DFT results

When an ordered monolayer of the amine C4H11N (R-NH2 → RNH2*, R = butyl) on clean tantalum (110) surface is calculated with BEEF-vdW on rev-vdW-DF2 geometries (remark: this kind of calculation missed its lab check), the most stable coverage by energy per molecule (among 3.72, 4.35 and 5.21) is 4.35 molecules/nm². When an ordered monolayer of the alcohol C4H10O (R-OH → RO* + ½ H2, R = butyl) on clean iridium (111) surface is calculated with BEEF-vdW on rev-vdW-DF2 geometries (remark: this kind of calculation missed its lab check), the most stable coverage by energy per molecule (among 3.93, 4.49 and 5.24) is 5.24 molecules/nm². We ran optB88-vdW on rev-vdW-DF2 geometries on an ordered monolayer of the thiol C12H10S (R-SH → RS* + H*, R = biphenyl-4-yl, H* on a surface anion) on bare rutile SnO2(110) (remark: this kind of calculation missed its lab check; sensitive to the slab's thickness) and found that its most stable coverage by energy per molecule (among 2.33, 3.11 and 4.66) is 2.33 molecules/nm². When an ordered monolayer of the aminosilane C10H12F5NSi (O-H* + R-SiMe2(NMe2) → O-SiMe2R* + HNMe2, R = pentafluorophenyl) on OH-covered (0001) face of α-Al2O3 bearing 15.3 bridging OH groups per square nanometre is calculated with rev-vdW-DF2 (remark: this kind of calculation missed its lab check; at one density or more, includes a rearrangement of the surface), the most stable coverage by energy per molecule (among 2.04, 2.56 and 3.41) is 2.04 molecules/nm².